{"formula": "CrTi2", "sg": "Cmcm, No. 63", "case": "-0.5% biaxial strain parallel to (001)", "xc": "SevenNet-l3i5 (machine-learned potential)", "remark": "without LO-TO splitting", "maximum zone-center phonon frequency (no LO-TO splitting) [cm⁻¹]": 256}